Simulation summary

We ran HSE06 on Li4FeAs2 (Immm, orthorhombic) and found that its calculated band gap is 0.00 eV. When CsVSb (P4/nmm, tetragonal) is calculated with LDA (remark: doubtful: it includes the strain energy of another functional's geometry), the enthalpy of formation is -0.08 eV/atom.